First-principles data

compound; system; theory; remark; net Mo growth per cycle (100 °C) [atoms/nm²]; net Mo growth per cycle (200 °C) [atoms/nm²]; net Mo growth per cycle (300 °C) [atoms/nm²]; net Mo growth per cycle (400 °C) [atoms/nm²]
Mo growth on Mo(110) by thermal ALD with alternating Mo(N(CH3)2)4 and (CH3)2NNH2 pulses; doses: 10 Pa for 2 s then 100 Pa for 10 s, with 5 s purges; a mean-field microkinetic model on RPBE//rev-vdW-DF2 (worse than guessing on published processes); "this model missed its lab check; the model has no sink for the precursor's carbon, so any that stays limits growth; saturation is unsure, as dense layers rebuild the surface; no growth of Mo, with solid Mo2C favoured; that may be false, as this functional puts deposition too far uphill"; 0.00; 0.00; 0.00; 0.00